DFT results

According to r²SCAN, Ba<sub>2</sub>BiTaO<sub>6</sub> [I4/m] has a density of 8.01 g cm⁻³, a decomposition energy (negative if stable) of 11 meV per atom and a cohesion energy of 5.91 eV atom⁻¹.
According to r²SCAN, SrZn<sub>2</sub>O<sub>3</sub> [Cmc2<sub>1</sub>] has a density of 5.21 g cm⁻³, a decomposition energy (negative if stable) of 23 meV per atom and a cohesion energy of 4.28 eV atom⁻¹.
According to r²SCAN, RuCuBe2 [P4/mmm] has a density of 7.39 g cm⁻³, a cohesion energy of 4.63 eV atom⁻¹ and a total DOS at the Fermi energy of 0.441 per eV per atom.
According to r2SCAN+rVV10, Ag<sub>2</sub>TiCl<sub>6</sub> [P-31m] has a density of 3.95 g cm⁻³ and a cohesion energy of 3.46 eV atom⁻¹.
According to r²SCAN, CaCd2TeO6 [P21/c] has a density of 6.37 g cm⁻³, a decomposition energy (negative if stable) of 3 meV per atom and a cohesion energy of 4.10 eV atom⁻¹.
According to GGA-PBEsol, Ta3CAs2 [P63/mmc] has a density of 13.06 g cm⁻³ and a total DOS at the Fermi energy of 0.21 per eV per atom.
At the r2SCAN+rVV10 level, Cs<sub>3</sub>InGe<sub>3</sub>Cl<sub>12</sub> [R3m] shows a density of 3.20 g cm⁻³, a decomposition energy (negative if stable) of 39 meV per atom and a cohesion energy of 3.27 eV atom⁻¹.
At the GGA-PBE level, CsTlPo<sub>4</sub> [P4/mmm] shows a density of 7.17 g cm⁻³, a cohesion energy of 2.38 eV atom⁻¹ and a total DOS at the Fermi energy of 0.42 per eV per atom.
At the r²SCAN level, YC<sub>3</sub> [Cmcm] shows a density of 4.47 g cm⁻³, a cohesion energy of 6.84 eV atom⁻¹ and a total DOS at the Fermi energy of 0.276 per eV per atom.
According to r2SCAN+rVV10, K<sub>5</sub>BaH<sub>2</sub> [P-3m1] has a density of 1.46 g cm⁻³, a decomposition energy (negative if stable) of 118 meV per atom, a cohesion energy of 1.57 eV atom⁻¹ and a total DOS at the Fermi energy of 0.54 per eV per atom.
According to r²SCAN, NaLaRhH<sub>5</sub> [P4/nmm] has a density of 4.39 g cm⁻³, a decomposition energy (negative if stable) of 47 meV per atom and a cohesion energy of 3.27 eV atom⁻¹.
According to r2SCAN+rVV10, LiAgTe [P6<sub>3</sub>mc] has a density of 5.92 g cm⁻³, a decomposition energy (negative if stable) of 49 meV per atom and a cohesion energy of 3.01 eV atom⁻¹.
According to r2SCAN+rVV10, BiSbS2I2 [Pmc21] has a density of 5.89 g cm⁻³, a decomposition energy (negative if stable) of 2 meV per atom and a cohesion energy of 2.84 eV atom⁻¹.
According to r2SCAN+rVV10, CdAs<sub>2</sub> [I4<sub>1</sub>22] has a density of 5.83 g cm⁻³, a decomposition energy (negative if stable) of -25 meV per atom and a cohesion energy of 2.62 eV atom⁻¹. When CdAs2 (I4122) is measured, the density is 5.86 g/cm³ (293 K).
At the r²SCAN level, LiTi<sub>3</sub>P<sub>4</sub> [R-3m] shows a density of 3.47 g cm⁻³, a decomposition energy (negative if stable) of 85 meV per atom, a cohesion energy of 4.70 eV atom⁻¹ and a total DOS at the Fermi energy of 0.36 per eV per atom.
According to GGA-PBEsol, Li<sub>2</sub>NiH<sub>5</sub> [Imm2] has a density of 1.92 g cm⁻³ and a total DOS at the Fermi energy of 0.07 per eV per atom.
According to r²SCAN, K<sub>2</sub>AuTl [Cmcm] has a density of 5.47 g cm⁻³, a decomposition energy (negative if stable) of 75 meV per atom and a total DOS at the Fermi energy of 0.63 per eV per atom.
According to r²SCAN, SrCu<sub>2</sub>O<sub>2</sub> [I4<sub>1</sub>/amd] has a density of 5.61 g cm⁻³, a decomposition energy (negative if stable) of 28 meV per atom and a cohesion energy of 4.57 eV atom⁻¹. In the lab, it shows a density of 5.54 g/cm³ (single crystal, X-ray density, X-ray diffraction).
At the r²SCAN level, Ba<sub>4</sub>Pb<sub>3</sub>O<sub>10</sub> [Cmce] shows a density of 7.83 g cm⁻³, a decomposition energy (negative if stable) of 0 meV per atom and a cohesion energy of 4.69 eV atom⁻¹.
According to r2SCAN+rVV10, NaZnP [P4/nmm] has a density of 3.60 g cm⁻³, a decomposition energy (negative if stable) of 13 meV per atom and a cohesion energy of 2.64 eV atom⁻¹.
According to r²SCAN, Nb2BS [P63/mmc] has a density of 6.68 g cm⁻³, a decomposition energy (negative if stable) of -12 meV per atom, a cohesion energy of 6.52 eV atom⁻¹ and a total DOS at the Fermi energy of 0.32 per eV per atom.
According to r²SCAN, BC [F-43m] has a density of 2.80 g cm⁻³, a decomposition energy (negative if stable) of 565 meV per atom, a cohesion energy of 6.42 eV atom⁻¹ and a total DOS at the Fermi energy of 0.35 per eV per atom.
According to r²SCAN, InBi3 [Im-3m] has a density of 9.43 g cm⁻³, a decomposition energy (negative if stable) of 95 meV per atom, a cohesion energy of 2.26 eV atom⁻¹ and a total DOS at the Fermi energy of 0.59 per eV per atom.
At the r²SCAN level, L12 ScGa<sub>3</sub> [Pm-3m] shows a density of 6.24 g cm⁻³, a decomposition energy (negative if stable) of -45 meV per atom and a total DOS at the Fermi energy of 0.46 per eV per atom.
At the r2SCAN+rVV10 level, HgPd<sub>2</sub>Se<sub>3</sub> [R-3m] shows a density of 7.54 g cm⁻³, a decomposition energy (negative if stable) of 73 meV per atom and a cohesion energy of 3.26 eV atom⁻¹.
At the GGA-PBEsol level, LuCu<sub>2</sub>Be<sub>2</sub> [I4/mmm] shows a density of 8.12 g cm⁻³ and a total DOS at the Fermi energy of 0.57 per eV per atom.
According to r2SCAN+rVV10, B1 PbS has a density of 7.58 g cm⁻³ and a cohesion energy of 3.76 eV atom⁻¹. Experiment gives PbS (Fm-3m) a density of 7500 kg/m³ (cubic, 299 K) and a cohesive energy of 574.2 kJ/mol (298.15 K, atomisation enthalpy at 298 K).
According to r2SCAN+rVV10, CsLi<sub>2</sub>As [Pmmn] has a density of 3.49 g cm⁻³, a decomposition energy (negative if stable) of -11 meV per atom and a cohesion energy of 2.49 eV atom⁻¹.
According to r2SCAN+rVV10, Tl2MgCl2 [P-3m1] has a density of 6.24 g cm⁻³, a decomposition energy (negative if stable) of 121 meV per atom, a cohesion energy of 3.05 eV atom⁻¹ and a total DOS at the Fermi energy of 0.35 per eV per atom.
At the r²SCAN level, ordered Zr<sub>0.25</sub>Ti<sub>0.75</sub>H [Pmmm] shows a density of 4.64 g cm⁻³, a cohesion energy of 4.05 eV atom⁻¹ and a total DOS at the Fermi energy of 0.483 per eV per atom.
At the r2SCAN+rVV10 level, Sr<sub>2</sub>Se<sub>2</sub>S [I4<sub>1</sub>md] shows a density of 4.65 g cm⁻³, a decomposition energy (negative if stable) of 98 meV per atom and a cohesion energy of 4.33 eV atom⁻¹.
At the r2SCAN+rVV10 level, Cs2ThBr6 [Fm-3m, #225] shows a density of 4.73 g cm⁻³, a decomposition energy (negative if stable) of -70 meV per atom and a cohesion energy of 3.95 eV atom⁻¹.